Computed values

With r2SCAN+rVV10, we obtain for pyrrole adsorbed on TiN(111), with a full layer of O in the places of the next N (intact molecule, surface coverage 1.08 nm^-2) (remark: an idealized termination; a bond of the surface opens) a shortest C_ads–Ti_surf bond distance of 2.34 Å, a maximum adsorption-induced C–C bond length change of 0.021 Å, a maximum adsorption-induced C–N bond length change of -0.013 Å and a maximum adsorption-induced N–H bond length change of 0.010 Å.